DFT results

compound, space group, case, method, result, measured
skutterudite Co2Ge3S3, "R-3, #148", -, r²SCAN, E_above_hull 0.0 meV atom⁻¹; cohesive energy 4.16 eV/atom; theoretical density 5.60 g/cm³, Co2Ge3S3 (R3): density 5.54 g/cm³ (directly measured density)
LuNi0.25Rh0.75O3, "P21/c, #14", randomly mixed alloy, r²SCAN+U, mean first-shell distance R for Ni–O pairs 2.05 angstrom; mean first-shell distance R for Rh–O pairs 2.03 angstrom, -